crystal & space group & method & Pa 6d PDOS at E$_F$ (states/eV/Pa atom) & Pa 5f PDOS at E$_F$ (states/eV/Pa atom) & O 2p PDOS at E$_F$ (states/eV/O atom) \\
\hline
Cs6 O6 Pa1 & R-3 & r2SCAN+rVV10 & 0.008 & 0.35 & 0.96 \\